Task: estimate the DFT (r2SCAN) result for interfacial Ag replacing Cu in the CSL-matched θ-CuAl$_{2}$/TiN (001)/(001) interface with Al-terminated θ-CuAl$_{2}$ (one solute per 0.72 nm² of interface, lattice-matched at 1:4 surface cells with a 0° twist, mismatch strain of 0.3% and 0.3% taken up by TiN) (remark: not checked against measurements; an idealized interface, with no sites tried inside the TiN).
Answer: ΔE$_{seg}$ (substitutional site in bulk CuAl$_{2}$ → TiN fracture surface, < 0 if bound) 1.81 eV